DFT results

At the DFT (LDA) level, a (110) superlattice of rock-salt MgO and BeO (7 and 1 cation planes in turn, stress-free, space group Pm, pseudocubic axes a ≤ b) (remark: not checked against measurements) shows a mean Mg polar displacement ⟨u_a⟩ of 0.012 angstrom, a mean Mg polar displacement ⟨u_b⟩ of 0.012 angstrom, a mean polar displacement Δ_Mg along c of 0.052 angstrom and an ionic dipole moment per unit volume from formal charges of 25.7 μC/cm². At the DFT (LDA) level, Be-doped rock-salt MgO (2 Be replacing Mg in 16 formula units) (one quasi-random cell, (001) film at 0% biaxial strain, space group Cm, pseudocubic axes a ≤ b) (remark: not checked against measurements; includes local shifts around the defects) shows a mean Mg polar displacement ⟨u_a⟩ of 0.025 angstrom, a mean Mg polar displacement ⟨u_b⟩ of 0.010 angstrom, a mean polar displacement Δ_Mg along c of 0.025 angstrom and an ionic dipole moment per unit volume from formal charges of 18.8 μC/cm². At the DFT-PBEsol level, rock-salt MgO with 1 Be for Mg in 16 formula units ((001) film at +1% biaxial strain, space group Cm, pseudocubic axes a ≤ b) (remark: not checked against measurements; includes local shifts around the defects) shows a mean Mg polar displacement ⟨u_a⟩ of 0.020 angstrom, a mean Mg polar displacement ⟨u_b⟩ of 0.020 angstrom, a mean polar displacement Δ_Mg along c of 0.016 angstrom and an ionic dipole moment per unit volume from formal charges of 11.6 μC/cm². At the DFT (LDA) level, Be-doped rock-salt MgO (4 Be replacing Mg in 16 formula units) ((111)-oriented film, 0% biaxial epitaxial strain, one SQS supercell, P1 symmetry, a_pc ≤ b_pc ≤ c_pc) (remark: not checked against measurements; for one orientation of the dopants; includes local shifts around the defects) shows a mean Mg polar displacement ⟨u_a⟩ of 0.043 angstrom, a mean Mg polar displacement ⟨u_b⟩ of 0.047 angstrom, a mean polar displacement Δ_Mg along c of 0.068 angstrom and an ionic dipole moment per unit volume from formal charges of 49.7 μC/cm².